amorphous In-Ga mixed oxide with a molar In-to-Ga ratio of 1:5, O atom (bonded to 3 Ga at 1.82 to 2.02 Å), defect-free quenched configuration #4
functional: r²SCAN
remark: such values missed their lab check; a learned potential made the glass
quadrupole coupling C_Q of ¹⁷O: 4.36 MHz
field-gradient asymmetry η: 0.85

amorphous Ga-Zn oxide (Ga:Zn = 2:1), O atom (bonded to 3 Ga at 1.86 to 1.90 Å), defect-free, quenched sample 7
functional: r²SCAN
remark: such values missed their lab check; a learned potential made the glass
quadrupole coupling C_Q of ¹⁷O: 5.66 MHz
field-gradient asymmetry η: 0.15